{"formula": "Sc2Ag3Ge3", "sg": "Pmmn", "xc": "DFT (r2SCAN)", "volumetric mass density [g cm⁻³]": 7.19, "energy above the convex hull of competing phases [meV per atom]": 48, "cohesive energy Ec [eV per atom]": 3.94, "DOS(EF) [per eV per atom]": 0.39}
{"formula": "AcFeNi2", "sg": "R-3m", "xc": "DFT (PBEsol)", "net magnetization [μB per atom]": 0.0}
{"formula": "NiCo6Ta", "sg": "P4/mmm, tetragonal", "xc": "DFT (r2SCAN)", "volumetric mass density [g cm⁻³]": 10.81, "energy above the convex hull of competing phases [meV per atom]": 61, "cohesive energy Ec [eV per atom]": 5.16, "DOS(EF) [per eV per atom]": 0.56}
{"formula": "Hf3TiN5", "sg": "Cmcm", "xc": "DFT (r2SCAN)", "formation energy per atom [eV per atom]": -1.9}